Computed values

formula & space group & case & theory & electron-phonon coupling λ with spin-orbit coupling \\
\hline
Pb3Bi & Pm-3m & mu star: 0.09 & linear response in PBEsol with spin-orbit coupling & 1.95 \\